When PtAgCuAl (Pmmm) (+0.8% strain applied along the [010] axis) is calculated with DFT-r2SCAN, the longest distance from Pt to its first shell of neighbours is 2.861 Å and the mean transverse strain is -0.368 %. We ran DFT-PBEsol on InPtZn (Imma) (-2.4% strain applied along the [001] axis) and found that its longest distance from Pt to its first shell of neighbours is 3.113 Å and its mean transverse strain is 1.183 %. When RuPtO4 (Cmmm) (+1.5% strain applied along the [010] axis) is calculated with DFT-PBEsol, the longest distance from Pt to its first shell of neighbours is 2.009 Å and the mean transverse strain is -0.288 %. We ran DFT-PBEsol on FeCoPtNi (Pmmm) and found that its longest distance from Pt to its first shell of neighbours is 2.586 Å. When PtCu3Al8 (C222) is calculated with DFT-PBEsol, the longest distance from Pt to its first shell of neighbours is 2.612 Å. When PtNi3GeSi3 (Pm) (-1.2% strain applied along the [010] axis) is calculated with DFT-PBEsol, the longest distance from Pt to its first shell of neighbours is 2.814 Å and the mean transverse strain is 0.495 %. We ran DFT-PBE on Pt4GeSi3 (Pm) (-0.5% uniaxial strain along [010]) and found that its longest distance from Pt to its first shell of neighbours is 3.044 Å and its mean transverse strain is 0.195 %. We ran PBE+D3(BJ) on HfPtS4 (P2/m) (+2.4% biaxial strain in the (100) plane) and found that its longest distance from Pt to its first shell of neighbours is 2.442 Å and its strain normal to the (100) plane is -2.133 %. We ran DFT-PBEsol on PtCu4 (Immm) (+0.8% equibiaxial strain in (001)) and found that its longest distance from Pt to its first shell of neighbours is 2.685 Å and its strain normal to the (001) plane is -0.761 %. When Pt2Ni2GeSi3 (Pm) (+1% equibiaxial strain in (100)) is calculated with DFT-PBE, the longest distance from Pt to its first shell of neighbours is 2.965 Å and the strain normal to the (100) plane is -0.869 %. When Fe3Co4Pt (Cmmm) (+2.4% strain applied along the [001] axis) is calculated with DFT-PBEsol, the longest distance from Pt to its first shell of neighbours is 2.736 Å and the mean transverse strain is -0.878 %. We ran DFT-PBE on CoPt3Ge4 (Pm) (-1.6% equibiaxial strain in (010)) and found that its longest distance from Pt to its first shell of neighbours is 3.010 Å and its strain normal to the (010) plane is 1.965 %. When CaCl2-type PtO2 (+1.2% equibiaxial strain in (001)) is calculated with DFT-PBE, the longest distance from Pt to its first shell of neighbours is 2.046 Å and the strain normal to the (001) plane is -0.789 %. When FePtPd2Ni4 (Pmm2) is calculated with DFT-PBEsol, the longest distance from Pt to its first shell of neighbours is 2.728 Å. We ran DFT-PBE on PtNi5 (Pmmm) (-2% strain applied along the [001] axis) and found that its longest distance from Pt to its first shell of neighbours is 2.601 Å and its mean transverse strain is 0.664 %. When Pt2In3Al (Cmmm) (-4.5% equibiaxial strain in (001)) is calculated with DFT-PBEsol, the longest distance from Pt to its first shell of neighbours is 2.751 Å and the strain normal to the (001) plane is 4.636 %.